[DFT (PBEsol)] Ni1 S6 Ti3 (No. 148), Pt-on-Ti substitution (site 2 of 2), 8.33% Pt: density of states within about 0.4 eV of the Fermi energy = 0.495 states/eV per atom
[HSE06 hybrid DFT] Co1 Fe3 Ni12 (No. 123): density of states within about 0.4 eV of the Fermi energy = 0.228 states/eV per atom, degree of spin polarisation around EF = -2.18 %, largest atomic spin magnetic moment = 3.544 μB
[BEEF-vdW] Ba1 Ga2 Pt2 (No. 129), neutral Ga vacancy (5-fold site), 30-atom cell: density of states within about 0.4 eV of the Fermi energy = 0.510 states/eV per atom
[r²SCAN+D3(BJ)-ATM] L12 PdCu3, vanadium-on-Cu substitution, 1 in 24: density of states within about 0.4 eV of the Fermi energy = 0.361 states/eV per atom, degree of spin polarisation around EF = 17.09 %, M_tot per cell = 1.495 μB, largest atomic spin magnetic moment = 1.520 μB
[rVV10] Mo1 Nb2 Se10 Ta2 (No. 8), Sb-on-Se substitution (site 8 of 10), 1 in 30: density of states within about 0.4 eV of the Fermi energy = 0.620 states/eV per atom
[rVV10] As1 S2 Sb2 (No. 12), Sn-on-As substitution, 1 in 6: density of states within about 0.4 eV of the Fermi energy = 0.190 states/eV per atom
[DFT (PBEsol)] Mo6C5 (C2/m): density of states within about 0.4 eV of the Fermi energy = 0.585 states/eV per atom
[DFT (PBEsol)] ordered Ta0.5Nb0.5C (No. 166), neutral Ta on the Nb site, 32-atom cell: density of states within about 0.4 eV of the Fermi energy = 0.333 states/eV per atom
[BEEF-vdW] ordered PtSe0.25S0.75 (No. 221): density of states within about 0.4 eV of the Fermi energy = 0.522 states/eV per atom, Hill shear modulus = 32.06 GPa, modulus of elasticity (Hill average) = 88.76 GPa, Poisson's ratio (Hill) = 0.385, isotropic aggregate VP = 3.839 km/s, speed of sound (shear waves, polycrystal) = 1.663 km/s
[HSE06 hybrid DFT] ordered Ba0.75Sr0.25Mg (No. 123), neutral Mg vacancy (8-fold site), 32-atom cell: density of states within about 0.4 eV of the Fermi energy = 0.858 states/eV per atom
[DFT (PBEsol)] N4 Ta1 Ti2 Zr1 (No. 10), O-on-N substitution (next to 2 Ta, 3 Ti and 1 Zr), 1 in 16: density of states within about 0.4 eV of the Fermi energy = 0.388 states/eV per atom
[r2SCAN meta-GGA] Au1 Fe4 V1 (No. 216), neutral vanadium on the Fe site, 24-atom cell (remark: doubtful): density of states within about 0.4 eV of the Fermi energy = 0.624 states/eV per atom, degree of spin polarisation around EF = -34.67 %, M_tot per cell = 25.58 μB, largest atomic spin magnetic moment = 2.700 μB
[r2SCAN meta-GGA] Al3 Fe8 Sc1 (No. 156), Ga-on-Al substitution (next to 4 Al and 12 Fe), 1 in 9: density of states within about 0.4 eV of the Fermi energy = 0.663 states/eV per atom, degree of spin polarisation around EF = -31.38 %, M_tot per cell = 54.77 μB, largest atomic spin magnetic moment = 2.570 μB
[r2SCAN meta-GGA] As1 Pd3 (No. 1), neutral H interstitial, 32-atom cell: density of states within about 0.4 eV of the Fermi energy = 0.376 states/eV per atom
[DFT (PBEsol)] alpha-Ti, substitutional Rh impurity, 1 in 36: density of states within about 0.4 eV of the Fermi energy = 1.310 states/eV per atom
[r²SCAN+D3(BJ)] NbPtS2TeSe (P1): density of states within about 0.4 eV of the Fermi energy = 0.469 states/eV per atom, NbPtS2Se2–NbPtS2Te2 mixing energy (Cm endmembers as reference) = 3.552 meV/atom
[HSE06 hybrid DFT] Hf1 N8 Ti5 Zr2 (No. 160): density of states within about 0.4 eV of the Fermi energy = 0.317 states/eV per atom
[HSEsol] Ni3 Ru1 Si8 (No. 69), Ga-on-Si substitution, 1 in 16: density of states within about 0.4 eV of the Fermi energy = 0.187 states/eV per atom
[optB86b-vdW] C3 N4 Nb7 (No. 187), B-on-C substitution (site 2 of 2), 16.7% B: density of states within about 0.4 eV of the Fermi energy = 0.482 states/eV per atom
[r2SCAN meta-GGA] Ca2 Sr1 Zn2 (No. 127), Ga-on-Zn substitution, 1 in 12: density of states within about 0.4 eV of the Fermi energy = 0.740 states/eV per atom
[HSE06 hybrid DFT] MgLaRh4 (F-43m), neutral La vacancy, 24-atom cell: density of states within about 0.4 eV of the Fermi energy = 0.662 states/eV per atom
[BEEF-vdW] Ag2 Ge2 La1 Sr1 (No. 164): density of states within about 0.4 eV of the Fermi energy = 0.625 states/eV per atom
[HISS] Ru4 Sn6 Y1 (No. 121): density of states within about 0.4 eV of the Fermi energy = 0.432 states/eV per atom
[DFT (PBEsol)] hcp Y (No. 194), substitutional Zr impurity, 1 in 36: density of states within about 0.4 eV of the Fermi energy = 1.625 states/eV per atom